RPBE on rescaled rev-vdW-DF2 geometries gives a substitutional Ta atom in the top layer of W(100) (remark: the same calculation in rev-vdW-DF2 missed its lab check on pure metals; a whole plane shifted sideways, so it may depend on the slab's size) a substitution energy (Ta taken from solid Ta, W returned to solid W) of -0.66 eV and a segregation energy (from the like site 4.6 Å deep, negative if this site is favored) of -0.40 eV.

rev-vdW-DF2 predicts that Sn in place of one Mo atom 2.4 Å below the Si-terminated Mo3Si(110) surface (remark: this method missed its lab check on pure metals; metastable, as a structure with a displaced host atom lies lower) has a substitution energy (Sn taken from solid α-Sn, Mo returned to solid Mo) of 2.80 eV and a segregation energy (from the like site 4.1 Å deep, negative if this site is favored) of -0.04 eV.

r2SCAN predicts that Ru substituting for Ti in amorphous Ti42C17N41 (averaged over sites) (remark: not checked against measurements; a learned potential made the glass) has a substitution energy (against bulk Ru and bulk Ti) of 3.87 eV.

RPBE on rescaled rev-vdW-DF2 geometries predicts that one P-for-Si substitution 5.6 Å deep in ZrSi2(021) with Si termination (axes c < a < b) (remark: the same calculation in rev-vdW-DF2 missed its lab check on pure metals) has a substitution energy (P taken from gaseous PH3 minus 3/2 H2, Si returned to solid Si) of -0.17 eV.